Calculated properties

[DFT-LDA] trigonal ordered ZnS0.75Se0.25 [P3m1], +2% uniaxial strain along [0001]: hole mass (harmonic mean over directions) = 0.352 m_e, energy relative to the unstrained cell = 2.615 meV/atom, uniaxial stress, positive in tension = 2.504 GPa
[PET-MAD-S 1.6 (machine-learned potential)] monoclinic Ti2WRuO8 [Cm]: volume = 12.1 Å³/atom
[r²SCAN+D3(BJ)] monoclinic ReMo2WS8 [Cm], -4.5% uniaxial strain along [010]: longest distance from Re to its first shell of neighbours = 2.390 Å, mean transverse strain = 1.063 %
[LAK] tetragonal ZnAgLa2Sb4 [P-4m2]: density of states within about 0.2 eV of the Fermi level = 0.175 states/eV per atom
[DFT (PBEsol)] TiTaC2 [R-3m], on the lattice of ScTaC2: mean distance to the nearest neighbour = 2.254 Å, mean distance from the Ti site to its 6 nearest neighbours = 2.253 Å
[GFN1-xTB (tight binding)] zinc-blende Sn0.5Ge0.5, +3% biaxial strain in the (001) plane, other dimensions held: energy relative to the unstrained cell = 21.01 meV/atom, mean in-plane stress, positive in tension = 3.701 GPa
[PBE+D3(BJ)] monoclinic Sn3HfS5Se3 [Pm]: density = 5.456 g/cm³, mean distance to the nearest neighbour = 2.602 Å, lattice constant a = 6.474 Å, lattice constant b = 3.701 Å, lattice constant c = 11.84 Å, β of the conventional cell = 91.22 °
[WC] Ga2B2N3P [P3m1]: computed smallest direct gap = 0.794 eV
[DFT-LDA] body-centered cubic elemental barium: Poisson's ratio (Hill average) = 0.141 [measured: Poisson's ratio = 0.28 (bcc, polycrystal, derived from measured elastic moduli)]
[DFT (PBEsol)] K2PdAgF6 [Fm-3m]: density of states within about 0.2 eV of the Fermi level = 0.365 states/eV per atom
[PET-MAD-S 1.6 (machine-learned potential)] rhombohedral SnPbPd5 [R3m]: volume = 18.0 Å³/atom
[optB88-vdW] trigonal SnNbS4 [P-3m1] (remark: without LO-TO splitting): highest zone-center phonon = 358 cm-1
[mBJ] cubic Cd2RbCsF6 [Fm-3m], -2% uniaxial strain along [111] (remark: doubtful): hole mass (harmonic mean over directions) = 1.237 m_e
[DFT (r2SCAN)] tetragonal Sc3Ge2N3O4 [I-4m2], on the lattice of Sc3Si2N3O4: electron effective mass = 0.77 m_e
[HSE06@PBE] Bi3SbTe6, isolated sheet: computed smallest direct gap = 1.563 eV
[DFT (PBEsol)] orthorhombic NiPtGeSi [Pmc2_1]: longest distance from Pt to its first shell of neighbours = 2.853 Å
[MACE-MPA-0 (machine-learned potential)] Zr4NbN5 [I4/mmm]: shear modulus (Hill average) = 112.9 GPa, Young's modulus (Hill average) = 296.3 GPa, elastic constant C11 = 418.0 GPa, elastic constant C12 = 236.0 GPa, elastic constant C13 = 149.0 GPa, elastic constant C33 = 465.8 GPa
[GFN1-xTB (tight binding)] SiC3 [Imm2], +3% uniaxial strain along [100], other dimensions held: electron effective mass = 0.73 m_e
[PET-OMat-S (machine-learned potential)] trigonal AlGaNP [P3m1], +2.4% uniaxial strain along [11-20], other dimensions held (remark: without LO-TO splitting): highest zone-center phonon = 637 cm-1
[HSE06@PBE] tetragonal AlGa2P3 [I-4m2], -1% biaxial strain in the (110) plane: computed band gap = 2.17 eV
[RPBE] rhombohedral Co2RhPt [R-3m]: magnetic moment = 1.14 μB/atom
[DFT (PBE)] tetragonal ordered Hf0.5Ti0.5O2 [I4_1/amd] (remark: without LO-TO splitting): highest zone-center phonon = 891 cm-1
[DFT (PBE)] rhombohedral NbAgN2 [R-3m], on the lattice of NaNbN2: computed band gap = 0.61 eV
[DFT (PBE)] WMoO6 [P4/n] (remark: doubtful): hole mass (harmonic mean over directions) = 3.175 m_e